A15 SnV<sub>3</sub> (#223)
functional: MS1
density of states within about 0.2 eV of the Fermi level: 1.401 states/eV per atom

Ag<sub>4</sub>AuCa (#160)
functional: PET-OMAD-S (machine-learned potential)
shear modulus (Hill average): 31.07 GPa
Young's modulus (Hill average): 83.35 GPa
highest zone-centre vibration of the computed cell: 248.0 cm⁻¹
energy of mixing from CaAu5 and CaAg5 in the F-43m structure: -27.46 meV/atom
Poisson's ratio (Hill average): 0.342
longitudinal speed of sound in a polycrystal: 3.655 km/s

PtNiSi4 (R-3m)
functional: PET-OMat-S (machine-learned potential)
lowest optical phonon at the zone centre (negative if imaginary): 54.64 cm⁻¹

CdCoRhSc (#44)
functional: optB86b-vdW
density of states within about 0.4 eV of the Fermi level: 1.074 states/eV per atom
largest spin moment on one atom: 0.000 μB

AlCoGe (#129), +2% (110) biaxial strain
functional: r2SCAN+rVV10
net moment: 0.19 μB per atom

SiTaTi (#139), fixed ZrTiSi cell
functional: r2SCAN meta-GGA
resistivity from phonons at 300 K (in the basal plane): 31.15 μΩ cm
resistivity from phonons at 300 K (along c): 79.43 μΩ cm
electron-phonon coupling constant λ: 0.538
electrons' mean free path at 300 K: 4.127 nm

PdNiF6 (R-3), +0.75% shear strain between [0001] and [11-20]
functional: MACE-MPA-0 (machine-learned potential)
lowest optical phonon at the zone centre (negative if imaginary): 122.1 cm⁻¹

K2CdGeS4 (I-4), on the lattice of K2CdGeSe4
functional: r2SCAN meta-GGA
remark: without LO-TO splitting
top optical phonon: 348 cm⁻¹

ordered Na<sub>0.75</sub>Li<sub>0.25</sub>Cl<sub>0.5</sub>I<sub>0.5</sub> (#5)
functional: DFT-LDA
mean electron mass: 0.38 electron masses

BaKO<sub>6</sub>WY (#216)
functional: HSE06 hybrid DFT
energy of formation: -2.83 eV per atom

ordered K<sub>0.25</sub>Rb<sub>0.75</sub>MgBi (#107)
functional: PET-MAD-S 1.6 (machine-learned potential)
volume: 35.2 Å³ per atom

ordered Mg<sub>0.2</sub>Zn<sub>0.8</sub>S<sub>0.8</sub>Te<sub>0.2</sub> (#160)
functional: HSE06 hybrid DFT
volume: 22.2 Å³ per atom

Au<sub>3</sub>W (#47)
functional: SG4
energy of formation: 0.31 eV per atom

Al2BP3 (Imm2), +2.25% biaxial strain in the (001) plane
functional: DD-r2SCANH
calculated band gap: 1.61 eV

Al6N4PAs (P3m1)
functional: WC
density of states within about 0.4 eV of the Fermi level: 0.117 states/eV per atom

Al<sub>5</sub>RhRu<sub>4</sub> (#123)
functional: r2SCAN-L
density of states within about 0.2 eV of the Fermi level: 0.668 states/eV per atom